Relaxed structures from a DFT study of F on O's site next to Zr on Sc's site in Sc2O3 (Ia-3)

They can include metastable forms and reference structures, such as a clean host or a free molecule. Learned potentials proposed many of the starting structures, and made any amorphous part.

A periodic cell (FO95Sc63Zr, charge +1, net moment 1 μB), relaxed in HSE06:
160
Lattice="0 9.8249 9.8249 -9.8249 -9.8249 0 0 -9.8249 9.8249" pbc="T T T"
O -1.518 -1.164 1.074
O -3.845 -3.4 1.167
O -6.072 -5.976 1.512
Sc -4.572 -4.887 2.45
Sc -7.37 -7.362 2.457
Sc -2.456 -2.448 2.462
Sc -0.353 0.005 2.458
O -8.657 -8.751 3.394
O -6.081 -3.84 3.398
O -3.741 -1.066 3.401
O -5.977 -8.308 3.747
O -3.857 -6.429 3.755
O -8.309 -6.08 3.841
O -3.4 -3.748 3.845
O -1.07 -1.513 3.753
O -1.517 1.169 3.845
Sc -4.91 -2.453 4.569
Sc -0.002 2.459 4.558
Sc -7.377 -9.472 4.908
Sc -2.461 -5.246 4.931
Sc -7.371 -4.563 4.913
Sc -2.456 -0.346 4.913
Sc -9.824 -12.272 5.265
Sc -4.927 -7.374 5.278
O -8.312 -10.986 5.985
O -3.394 -8.66 5.973
O -6.426 -6.081 5.975
O -1.519 -3.74 5.982
O -3.397 1.166 5.989
O -8.761 -8.307 6.08
O -1.069 -6.419 6.073
O -5.978 -3.402 6.083
O -3.845 -1.515 6.087
O -1.075 3.391 6.082
O -8.663 -13.663 6.43
O -6.076 -8.758 6.428
O -3.744 -5.983 6.427
O -8.657 -3.837 6.427
O -1.17 -1.058 6.441
Sc -7.35 -7.371 7.35
Sc -0.365 4.939 7.343
Sc -7.369 -12.284 7.367
Sc -9.472 -9.826 7.371
Sc -4.56 -9.827 7.381
Sc -2.45 -7.37 7.372
Sc -5.26 -4.911 7.365
Sc -0.347 -4.912 7.371
Sc -7.365 -2.459 7.387
Sc -2.458 -2.461 7.358
Sc -4.584 0.001 7.351
Sc -2.463 2.459 7.367
O -8.658 -15.806 8.304
O -6.074 -10.893 8.303
O -1.165 -8.751 8.31
O -8.652 -5.972 8.283
O -3.745 -3.841 8.303
O -6.071 -1.074 8.323
O -1.159 1.068 8.384
O -8.751 -11.334 8.657
O -8.295 -8.646 8.743
O -3.841 -8.307 8.652
O -5.98 -6.429 8.651
O -1.07 -3.391 8.655
O -8.756 -1.517 8.68
O -3.848 1.5 8.661
O -1.071 6.432 8.663
O -6.429 -13.571 8.755
O -3.395 -10.991 8.756
O -1.516 -6.076 8.751
O -6.422 -3.754 8.766
O -3.387 -1.174 8.775
O -1.507 3.751 8.753
Sc -9.759 -7.301 9.388
Sc -9.822 -17.193 9.474
Sc -4.91 -12.284 9.473
Sc -4.93 -2.466 9.473
Sc -7.371 -15.087 9.822
Sc -7.338 -10.169 9.803
Sc -2.452 -9.473 9.827
Sc -7.359 -5.255 9.82
Sc -2.464 -4.57 9.816
Sc -7.37 -0.351 9.83
Sc -2.507 0.306 9.787
Sc -2.451 5.268 9.827
Sc -9.82 -12.302 10.15
Sc -4.905 -7.369 10.167
Sc -4.918 2.459 10.174
Sc -0.002 7.376 10.184
O -8.321 -13.56 10.886
O -6.425 -8.65 10.886
O -3.399 -6.08 10.893
O -8.313 -3.753 10.896
O -6.412 1.17 10.893
O -3.379 3.735 10.916
O -8.752 -16.249 10.99
O -5.979 -11.335 10.989
O -1.066 -8.306 10.992
O -8.774 -6.436 10.967
O -3.869 -3.413 10.982
O -5.983 -1.517 10.995
O -1.472 -1.109 10.96
F -1.043 1.61 10.998
O -8.639 -10.884 11.309
O -3.744 -8.755 11.336
O -6.082 -5.969 11.326
O -1.183 -3.829 11.327
O -8.66 -1.067 11.349
O -3.703 1.064 11.342
O -1.171 5.982 11.347
Sc -9.481 -14.736 12.28
Sc -7.366 -12.274 12.309
Sc -5.257 -9.821 12.28
Sc -2.457 -7.369 12.282
Sc -7.34 -7.339 12.27
Sc -9.481 -4.903 12.274
Sc -4.571 -4.928 12.287
Sc -7.378 -2.456 12.282
Sc -2.528 -2.492 12.264
Sc -5.275 -0.004 12.285
Sc -2.546 2.493 12.355
Zr -0.243 -0.206 12.515
O -8.659 -8.671 13.165
O -1.171 -5.976 13.221
O -6.091 -3.847 13.222
O -3.778 -1.073 13.222
O -1.187 3.823 13.217
O -8.758 -13.239 13.566
O -5.993 -8.308 13.563
O -3.85 -6.435 13.572
O -8.768 -3.394 13.571
O -1.198 -1.638 13.613
O -1.485 1.107 13.637
O -6.405 -10.993 13.67
O -8.318 -6.06 13.661
O -3.421 -3.755 13.663
O -6.443 -1.165 13.667
Sc -9.815 -7.331 14.39
Sc -4.938 -2.465 14.384
Sc -7.411 -9.502 14.708
Sc -2.458 -5.262 14.74
Sc -7.376 -4.556 14.74
Sc -2.516 -0.381 14.779
Sc -9.768 -12.239 15.089
Sc -4.924 -7.376 15.087
O -6.433 -6.079 15.802
O -1.52 -3.746 15.809
O -8.261 -10.987 15.884
O -8.766 -8.311 15.883
O -5.988 -3.397 15.905
O -3.856 -1.522 15.911
O -6.087 -8.765 16.246
O -1.161 -1.059 16.248
O -3.748 -5.99 16.261
Sc -9.466 -9.823 17.205
Sc -7.368 -7.375 17.183
Sc -5.266 -4.915 17.193
Sc -2.447 -2.464 17.196
O -3.744 -3.848 18.137
O -5.978 -6.434 18.483
O -8.305 -8.657 18.58

A periodic cell (FO95Sc63Zr), relaxed in HSE06:
160
Lattice="0 9.8249 9.8249 -9.8249 -9.8249 0 0 -9.8249 9.8249" pbc="T T T"
O -1.518 -1.164 1.075
O -3.847 -3.396 1.17
O -6.078 -5.975 1.515
Sc -7.373 -7.363 2.457
Sc -4.585 -4.879 2.454
Sc -2.456 -2.45 2.463
Sc -0.355 0.004 2.46
O -8.659 -8.758 3.394
O -6.085 -3.836 3.414
O -3.724 -1.065 3.398
O -5.979 -8.309 3.749
O -3.862 -6.428 3.757
O -8.305 -6.102 3.846
O -3.394 -3.751 3.843
O -1.066 -1.515 3.753
O -1.517 1.165 3.845
Sc -4.908 -2.46 4.575
Sc -0.004 2.458 4.557
Sc -7.378 -9.473 4.908
Sc -2.462 -5.248 4.929
Sc -7.373 -4.572 4.916
Sc -2.456 -0.348 4.915
Sc -4.925 -7.377 5.279
Sc 0 -2.447 5.266
O -8.311 -10.987 5.981
O -3.394 -8.659 5.973
O -6.421 -6.088 5.978
O -1.52 -3.74 5.981
O -3.394 1.163 5.987
O -8.76 -8.309 6.079
O -1.072 -6.417 6.072
O -5.969 -3.411 6.096
O -3.84 -1.515 6.091
O -1.074 3.388 6.077
O -8.664 -13.662 6.43
O -6.075 -8.762 6.428
O -3.743 -5.984 6.428
O -8.647 -3.825 6.425
O -1.167 -1.059 6.44
Sc -0.365 4.962 7.32
Sc -7.369 -12.282 7.367
Sc -9.471 -9.826 7.371
Sc -4.555 -9.832 7.38
Sc -7.351 -7.371 7.35
Sc -2.447 -7.373 7.37
Sc -5.257 -4.913 7.368
Sc -0.347 -4.913 7.371
Sc -7.366 -2.473 7.403
Sc -2.459 -2.457 7.361
Sc -4.59 0.007 7.353
Sc -2.465 2.461 7.364
O -8.661 -15.802 8.306
O -6.073 -10.894 8.299
O -1.164 -8.747 8.315
O -8.649 -5.966 8.274
O -3.741 -3.841 8.301
O -6.064 -1.076 8.34
O -1.157 1.068 8.372
O -8.753 -11.336 8.644
O -8.296 -8.642 8.739
O -3.839 -8.306 8.651
O -5.98 -6.434 8.651
O -1.069 -3.393 8.651
O -8.755 -1.519 8.702
O -3.843 1.503 8.666
O -1.51 3.76 8.741
O -1.07 6.437 8.665
O -6.432 -13.566 8.756
O -3.396 -10.988 8.759
O -1.518 -6.076 8.75
O -6.409 -3.761 8.781
O -3.38 -1.173 8.78
Sc -9.766 -7.292 9.379
Sc -9.819 -17.192 9.472
Sc -4.915 -12.278 9.482
Sc -4.924 -2.464 9.477
Sc -7.377 -15.075 9.827
Sc -7.335 -10.165 9.804
Sc -2.451 -9.473 9.826
Sc -7.36 -5.257 9.819
Sc -2.463 -4.57 9.819
Sc -7.369 -0.353 9.832
Sc -2.495 0.308 9.801
Sc -2.455 5.268 9.822
Sc -0.001 -2.471 10.149
Sc -4.904 -7.369 10.167
Sc -4.92 2.462 10.172
Sc -0.003 7.375 10.188
O -8.333 -13.552 10.889
O -6.42 -8.643 10.881
O -3.396 -6.083 10.892
O -8.314 -3.751 10.897
O -6.416 1.171 10.893
F -1.108 1.685 10.947
O -3.389 3.74 10.916
O -8.751 -16.253 10.988
O -5.984 -11.322 10.994
O -1.064 -8.306 10.993
O -8.774 -6.426 10.958
O -3.876 -3.421 10.978
O -5.984 -1.519 11.001
O -1.478 -1.12 10.963
O -8.647 -10.864 11.268
O -3.74 -8.755 11.334
O -6.078 -5.962 11.319
O -1.189 -3.836 11.323
O -3.715 1.063 11.346
O -1.173 5.979 11.346
O -8.66 -1.067 11.357
Sc -9.484 -14.739 12.277
Sc -5.251 -9.823 12.283
Sc -2.459 -7.368 12.286
Sc -7.333 -7.331 12.271
Sc -9.481 -4.905 12.272
Sc -4.569 -4.927 12.289
Sc -7.38 -2.457 12.284
Sc -2.529 -2.479 12.257
Sc -5.28 -0.004 12.286
Sc -7.426 -12.218 12.37
Sc -2.546 2.485 12.352
Zr -0.183 -0.24 12.574
O -8.675 -8.621 13.125
O -1.174 -5.981 13.219
O -6.096 -3.848 13.221
O -3.795 -1.071 13.221
O -1.191 3.825 13.217
O -8.763 -13.301 13.57
O -6.004 -8.311 13.557
O -3.855 -6.441 13.569
O -8.772 -3.391 13.571
O -1.253 -1.668 13.624
O -1.483 1.102 13.633
O -6.353 -10.994 13.686
O -8.32 -6.048 13.659
O -3.435 -3.76 13.659
O -6.45 -1.167 13.67
Sc -9.82 -7.333 14.383
Sc -4.936 -2.466 14.383
Sc -7.495 -9.559 14.649
Sc -2.46 -5.256 14.743
Sc -7.377 -4.554 14.74
Sc -2.508 -0.387 14.771
Sc -9.7 -12.139 15.024
Sc -4.941 -7.392 15.087
O -6.438 -6.075 15.8
O -1.548 -3.757 15.819
O -8.775 -8.308 15.878
O -5.988 -3.396 15.905
O -3.854 -1.522 15.909
O -8.207 -10.973 15.958
O -6.075 -8.749 16.271
O -3.755 -5.994 16.261
O -1.151 -1.049 16.251
Sc -9.457 -9.823 17.209
Sc -7.362 -7.387 17.171
Sc -5.265 -4.915 17.195
Sc -2.433 -2.467 17.182
O -3.747 -3.845 18.141
O -5.98 -6.426 18.485
O -8.304 -8.655 18.583

A periodic cell (FO95Sc63Zr, charge -1, net moment 1 μB), relaxed in HSE06:
160
Lattice="0 9.8249 9.8249 -9.8249 -9.8249 0 0 -9.8249 9.8249" pbc="T T T"
O -1.516 -1.166 1.074
O -3.841 -3.389 1.166
O -6.094 -5.967 1.507
Sc -7.388 -7.361 2.45
Sc -4.588 -4.88 2.449
Sc -2.458 -2.45 2.461
Sc -0.359 0.001 2.461
O -8.685 -8.759 3.392
O -6.089 -3.83 3.416
O -3.723 -1.059 3.397
O -6.068 -8.268 3.753
O -3.895 -6.339 3.768
O -8.321 -6.098 3.845
O -3.386 -3.723 3.845
O -1.066 -1.515 3.755
O -1.525 1.165 3.848
Sc -4.907 -2.461 4.574
Sc -0.007 2.458 4.557
Sc -7.386 -9.465 4.905
Sc -2.462 -5.239 4.925
Sc -7.367 -4.582 4.92
Sc -2.457 -0.351 4.915
Sc -4.856 -7.447 5.231
Sc -9.824 -12.273 5.267
O -8.315 -10.988 5.983
O -6.418 -6.093 5.975
O -1.515 -3.734 5.983
O -3.393 1.161 5.981
O -3.348 -8.665 6.072
O -8.759 -8.307 6.079
O -1.061 -6.411 6.087
O -5.966 -3.413 6.096
O -3.839 -1.516 6.09
O -1.073 3.386 6.078
O -8.662 -13.662 6.431
O -6.063 -8.779 6.421
O -3.73 -5.993 6.433
O -8.647 -3.827 6.429
O -1.167 -1.057 6.442
Sc -7.333 -7.369 7.336
Sc -0.364 4.962 7.325
Sc -7.364 -12.28 7.364
Sc -9.466 -9.824 7.372
Sc -4.543 -9.83 7.389
Sc -2.442 -7.366 7.389
Sc -5.252 -4.932 7.353
Sc -0.344 -4.913 7.372
Sc -7.365 -2.476 7.406
Sc -2.461 -2.46 7.363
Sc -4.588 0.005 7.353
Sc -2.463 2.458 7.363
O -8.657 -15.804 8.303
O -6.07 -10.898 8.303
O -1.156 -8.748 8.334
O -8.649 -5.972 8.278
O -3.739 -3.845 8.297
O -6.061 -1.077 8.34
O -1.151 1.07 8.365
O -8.749 -11.339 8.642
O -3.842 1.506 8.643
O -8.292 -8.645 8.74
O -3.837 -8.304 8.682
O -5.978 -6.439 8.653
O -1.068 -3.389 8.65
O -8.75 -1.523 8.708
O -1.51 3.755 8.742
O -1.071 6.434 8.664
O -6.432 -13.566 8.754
O -3.391 -10.99 8.758
O -1.503 -6.071 8.767
O -6.408 -3.766 8.781
O -3.38 -1.178 8.775
Sc -9.768 -7.299 9.388
Sc -9.813 -17.194 9.475
Sc -4.909 -12.28 9.479
Sc -4.928 -2.463 9.486
Sc -7.377 -15.073 9.828
Sc -7.331 -10.167 9.804
Sc -2.448 -9.472 9.831
Sc -7.362 -5.258 9.818
Sc -2.463 -4.572 9.816
Sc -7.353 -0.353 9.849
Sc -2.489 0.304 9.795
Sc -2.465 5.252 9.83
Sc -9.821 -12.296 10.147
Sc -4.904 -7.371 10.173
Sc -4.916 2.464 10.162
Sc -0.002 7.369 10.187
O -8.329 -13.549 10.892
O -6.418 -8.644 10.883
O -3.394 -6.088 10.895
O -8.316 -3.754 10.9
O -6.415 1.177 10.902
O -3.418 3.732 10.917
O -8.765 -16.242 10.983
O -5.978 -11.322 10.995
O -1.064 -8.306 10.999
O -8.775 -6.43 10.962
O -3.872 -3.436 10.974
O -5.984 -1.523 11.004
O -1.466 -1.131 10.956
F -1.115 1.666 10.957
O -8.638 -10.865 11.262
O -3.739 -8.758 11.344
O -6.079 -5.962 11.32
O -1.182 -3.849 11.313
O -3.721 1.037 11.274
O -1.176 5.975 11.347
O -8.661 -1.068 11.362
Sc -9.484 -14.737 12.28
Sc -5.251 -9.825 12.285
Sc -2.459 -7.372 12.289
Sc -7.332 -7.331 12.274
Sc -9.497 -4.915 12.279
Sc -4.568 -4.934 12.288
Sc -2.519 -2.5 12.255
Sc -7.368 -2.445 12.281
Sc -5.238 0.058 12.35
Sc -7.431 -12.216 12.38
Sc -2.624 2.389 12.437
Zr -0.173 -0.244 12.576
O -8.654 -8.628 13.126
O -1.178 -5.983 13.22
O -6.096 -3.852 13.22
O -3.803 -1.163 13.169
O -1.199 3.817 13.241
O -8.768 -13.301 13.573
O -5.999 -8.31 13.558
O -3.857 -6.451 13.57
O -8.773 -3.393 13.573
O -1.258 -1.656 13.619
O -6.348 -10.99 13.689
O -8.315 -6.048 13.656
O -3.429 -3.786 13.66
O -6.443 -1.158 13.684
O -1.418 1.096 13.657
Sc -9.819 -7.331 14.386
Sc -4.934 -2.477 14.374
Sc -7.492 -9.561 14.652
Sc -2.46 -5.263 14.746
Sc -7.379 -4.554 14.738
Sc -2.588 -0.332 14.693
Sc -9.713 -12.13 15.027
Sc -4.941 -7.395 15.088
O -6.439 -6.079 15.797
O -1.547 -3.76 15.816
O -8.771 -8.311 15.883
O -5.99 -3.403 15.904
O -3.867 -1.513 15.892
O -8.206 -10.976 15.959
O -6.074 -8.753 16.27
O -3.755 -5.997 16.26
O -1.147 -1.048 16.255
Sc -9.465 -9.83 17.209
Sc -7.364 -7.392 17.172
Sc -5.265 -4.916 17.195
Sc -2.424 -2.449 17.161
O -3.749 -3.847 18.138
O -5.981 -6.425 18.478
O -8.296 -8.656 18.588

A periodic cell (FO95Sc63Zr, charge +1, net moment 1 μB), relaxed in DD-r2SCAN (23.5% exact exchange):
160
Lattice="0 9.7988 9.7988 -9.7988 -9.7988 0 0 -9.7988 9.7988" pbc="T T T"
O -1.514 -1.161 1.07
O -3.835 -3.391 1.163
O -6.055 -5.96 1.507
Sc -7.35 -7.342 2.45
Sc -4.56 -4.876 2.443
Sc -2.449 -2.441 2.454
Sc -0.35 0.005 2.451
O -8.634 -8.728 3.385
O -6.064 -3.83 3.388
O -3.731 -1.062 3.391
O -5.96 -8.284 3.736
O -3.846 -6.412 3.745
O -1.067 -1.508 3.742
O -8.286 -6.062 3.831
O -3.39 -3.737 3.835
O -1.513 1.167 3.836
Sc -0.002 2.453 4.548
Sc -4.897 -2.446 4.558
Sc -7.357 -9.448 4.895
Sc -2.454 -5.23 4.916
Sc -7.352 -4.551 4.899
Sc -2.449 -0.343 4.899
Sc -9.798 -12.239 5.249
Sc -4.913 -7.353 5.261
O -8.289 -10.957 5.968
O -3.385 -8.635 5.955
O -6.41 -6.064 5.958
O -1.514 -3.729 5.965
O -3.387 1.163 5.973
O -8.739 -8.284 6.065
O -1.065 -6.402 6.057
O -5.962 -3.391 6.066
O -3.835 -1.511 6.071
O -1.071 3.381 6.066
O -8.64 -13.627 6.413
O -6.06 -8.735 6.411
O -3.734 -5.965 6.409
O -8.633 -3.827 6.409
O -1.167 -1.053 6.424
Sc -7.349 -12.251 7.347
Sc -7.332 -7.35 7.33
Sc -5.245 -4.898 7.345
Sc -2.452 -2.454 7.338
Sc -4.572 0.001 7.333
Sc -2.456 2.451 7.348
Sc -0.361 4.924 7.324
Sc -9.448 -9.8 7.351
Sc -4.55 -9.8 7.36
Sc -2.443 -7.35 7.352
Sc -0.344 -4.898 7.35
Sc -7.346 -2.452 7.365
O -8.634 -15.763 8.281
O -6.057 -10.864 8.28
O -1.162 -8.728 8.287
O -8.629 -5.955 8.262
O -3.735 -3.831 8.28
O -6.056 -1.07 8.299
O -1.155 1.064 8.363
O -8.728 -11.304 8.633
O -3.832 -8.284 8.628
O -5.964 -6.412 8.627
O -1.067 -3.382 8.631
O -3.836 1.496 8.639
O -1.066 6.414 8.639
O -6.411 -13.535 8.732
O -3.385 -10.961 8.733
O -8.273 -8.622 8.721
O -1.512 -6.06 8.728
O -6.406 -3.743 8.741
O -8.733 -1.513 8.656
O -1.503 3.739 8.732
O -3.378 -1.172 8.752
Sc -4.895 -12.252 9.448
Sc -9.736 -7.285 9.367
Sc -4.917 -2.46 9.449
Sc -9.795 -17.147 9.45
Sc -7.35 -15.045 9.795
Sc -7.317 -10.139 9.776
Sc -2.445 -9.449 9.8
Sc -7.34 -5.239 9.793
Sc -2.457 -4.56 9.79
Sc -7.35 -0.347 9.803
Sc -2.497 0.304 9.765
Sc -2.444 5.251 9.8
Sc -9.794 -12.268 10.12
Sc -4.892 -7.349 10.137
Sc -4.903 2.453 10.144
Sc -0.002 7.356 10.154
O -8.296 -13.524 10.856
O -6.408 -8.626 10.857
O -8.753 -6.421 10.94
O -3.389 -6.064 10.863
O -8.291 -3.742 10.866
O -1.468 -1.11 10.928
O -6.395 1.168 10.863
O -3.368 3.723 10.885
O -8.729 -16.205 10.96
O -5.961 -11.306 10.958
O -1.063 -8.283 10.963
O -3.86 -3.404 10.952
O -5.966 -1.514 10.965
F -1.045 1.605 10.967
O -8.612 -10.856 11.276
O -3.734 -8.732 11.306
O -6.066 -5.951 11.294
O -1.179 -3.82 11.297
O -8.636 -1.063 11.318
O -3.692 1.059 11.314
O -1.168 5.966 11.317
Sc -9.458 -14.696 12.246
Sc -5.241 -9.794 12.247
Sc -7.319 -7.317 12.238
Sc -2.45 -7.349 12.249
Sc -9.457 -4.889 12.242
Sc -2.521 -2.484 12.23
Sc -7.358 -2.449 12.249
Sc -7.341 -12.245 12.27
Sc -4.561 -4.914 12.254
Sc -5.259 -0.003 12.251
Sc -2.534 2.482 12.321
Zr -0.234 -0.206 12.484
O -8.633 -8.642 13.132
O -1.168 -5.958 13.185
O -6.075 -3.837 13.185
O -3.768 -1.069 13.185
O -1.182 3.814 13.18
O -8.735 -13.2 13.528
O -5.975 -8.285 13.527
O -3.84 -6.418 13.536
O -8.745 -3.383 13.534
O -6.391 -10.963 13.632
O -8.294 -6.042 13.625
O -3.412 -3.745 13.627
O -1.201 -1.636 13.579
O -6.427 -1.162 13.631
O -1.482 1.106 13.603
Sc -4.924 -2.457 14.348
Sc -9.787 -7.31 14.354
Sc -7.388 -9.476 14.67
Sc -2.452 -5.245 14.7
Sc -7.356 -4.544 14.701
Sc -2.51 -0.378 14.737
Sc -9.746 -12.209 15.047
Sc -4.909 -7.356 15.045
O -8.24 -10.958 15.837
O -8.743 -8.288 15.842
O -6.416 -6.063 15.759
O -1.514 -3.734 15.764
O -5.971 -3.387 15.862
O -3.846 -1.519 15.868
O -6.071 -8.743 16.201
O -3.737 -5.973 16.218
O -1.159 -1.055 16.205
Sc -7.348 -7.355 17.138
Sc -5.249 -4.902 17.147
Sc -2.441 -2.456 17.15
Sc -9.443 -9.797 17.158
O -3.733 -3.838 18.087
O -5.961 -6.417 18.432
O -8.282 -8.633 18.531

A periodic cell (FO95Sc63Zr), relaxed in DD-r2SCAN (23.5% exact exchange):
160
Lattice="0 9.7988 9.7988 -9.7988 -9.7988 0 0 -9.7988 9.7988" pbc="T T T"
O -1.515 -1.16 1.069
O -3.837 -3.386 1.164
O -6.062 -5.957 1.509
Sc -7.353 -7.342 2.448
Sc -4.574 -4.867 2.445
Sc -2.45 -2.442 2.453
Sc -0.352 0.005 2.451
O -8.635 -8.734 3.382
O -6.069 -3.825 3.401
O -3.714 -1.06 3.386
O -5.963 -8.284 3.736
O -3.852 -6.409 3.744
O -1.063 -1.509 3.741
O -8.283 -6.084 3.834
O -3.385 -3.739 3.83
O -1.514 1.165 3.834
Sc -0.004 2.454 4.545
Sc -4.895 -2.451 4.562
Sc -7.359 -9.447 4.893
Sc -2.456 -5.231 4.913
Sc -7.354 -4.559 4.901
Sc -2.45 -0.344 4.899
Sc 0 -2.439 5.248
Sc -4.912 -7.355 5.26
O -8.289 -10.956 5.963
O -3.386 -8.634 5.954
O -6.406 -6.07 5.959
O -1.516 -3.727 5.961
O -3.385 1.162 5.968
O -8.738 -8.284 6.061
O -1.069 -6.398 6.054
O -5.953 -3.399 6.077
O -3.831 -1.51 6.072
O -1.071 3.381 6.059
O -8.641 -13.625 6.411
O -6.06 -8.738 6.409
O -3.733 -5.966 6.41
O -8.623 -3.814 6.406
O -1.164 -1.054 6.421
Sc -7.349 -12.248 7.345
Sc -9.448 -9.798 7.349
Sc -2.44 -7.352 7.347
Sc -7.333 -7.349 7.329
Sc -5.242 -4.899 7.346
Sc -0.345 -4.897 7.349
Sc -2.452 -2.449 7.34
Sc -4.58 0.008 7.332
Sc -2.459 2.455 7.343
Sc -0.36 4.949 7.3
Sc -4.545 -9.803 7.357
Sc -7.346 -2.465 7.382
O -8.637 -15.758 8.281
O -6.056 -10.863 8.274
O -1.161 -8.723 8.29
O -8.627 -5.949 8.251
O -3.731 -3.83 8.276
O -6.049 -1.071 8.315
O -1.154 1.065 8.349
O -8.73 -11.305 8.618
O -3.83 -8.282 8.625
O -5.964 -6.417 8.625
O -1.066 -3.382 8.625
O -3.833 1.501 8.641
O -1.066 6.42 8.639
O -6.414 -13.529 8.73
O -3.386 -10.958 8.733
O -8.274 -8.617 8.715
O -1.514 -6.059 8.725
O -8.733 -1.514 8.677
O -1.506 3.75 8.717
O -6.392 -3.75 8.756
O -3.372 -1.169 8.754
Sc -9.793 -17.144 9.447
Sc -9.742 -7.274 9.356
Sc -4.901 -12.244 9.455
Sc -4.911 -2.456 9.451
Sc -7.356 -15.033 9.798
Sc -7.316 -10.135 9.775
Sc -2.444 -9.448 9.797
Sc -7.342 -5.24 9.79
Sc -2.457 -4.559 9.79
Sc -7.349 -0.348 9.804
Sc -2.486 0.307 9.776
Sc -2.449 5.253 9.794
Sc -4.891 -7.348 10.135
Sc 0 -2.462 10.117
Sc -4.905 2.457 10.141
Sc -0.004 7.357 10.157
O -6.403 -8.618 10.849
O -8.308 -13.515 10.858
O -8.754 -6.409 10.929
O -3.386 -6.066 10.861
O -8.291 -3.74 10.865
O -3.866 -3.411 10.946
O -1.476 -1.118 10.928
O -6.399 1.169 10.861
F -1.108 1.677 10.917
O -3.379 3.73 10.883
O -8.728 -16.208 10.957
O -5.968 -11.293 10.963
O -1.06 -8.281 10.962
O -5.968 -1.514 10.97
O -8.622 -10.836 11.234
O -3.73 -8.731 11.302
O -6.063 -5.943 11.286
O -1.186 -3.825 11.291
O -8.637 -1.062 11.325
O -3.705 1.061 11.315
O -1.171 5.964 11.314
Sc -9.461 -14.698 12.242
Sc -5.236 -9.795 12.249
Sc -7.314 -7.308 12.237
Sc -9.459 -4.89 12.238
Sc -2.522 -2.471 12.221
Sc -7.36 -2.449 12.249
Sc -7.403 -12.187 12.331
Sc -2.452 -7.347 12.251
Sc -4.56 -4.913 12.253
Sc -5.265 -0.001 12.25
Sc -2.536 2.477 12.317
Zr -0.178 -0.236 12.539
O -8.651 -8.591 13.089
O -1.171 -5.963 13.182
O -6.08 -3.837 13.183
O -3.786 -1.066 13.182
O -1.187 3.818 13.178
O -8.741 -13.263 13.531
O -5.987 -8.286 13.518
O -3.845 -6.423 13.531
O -8.749 -3.379 13.532
O -6.337 -10.963 13.647
O -8.296 -6.028 13.621
O -3.426 -3.748 13.622
O -1.254 -1.663 13.586
O -6.434 -1.162 13.631
O -1.481 1.104 13.597
Sc -9.793 -7.31 14.345
Sc -4.923 -2.457 14.344
Sc -7.472 -9.532 14.611
Sc -2.453 -5.237 14.701
Sc -7.357 -4.541 14.699
Sc -2.502 -0.382 14.727
Sc -9.678 -12.108 14.98
Sc -4.927 -7.37 15.042
O -8.753 -8.283 15.835
O -6.421 -6.058 15.755
O -1.538 -3.741 15.77
O -8.185 -10.943 15.914
O -5.971 -3.385 15.86
O -3.845 -1.517 15.864
O -6.062 -8.728 16.221
O -3.744 -5.975 16.215
O -1.149 -1.042 16.206
Sc -7.344 -7.365 17.123
Sc -5.249 -4.901 17.146
Sc -2.426 -2.457 17.133
Sc -9.434 -9.796 17.162
O -3.736 -3.834 18.088
O -5.963 -6.409 18.433
O -8.281 -8.63 18.532
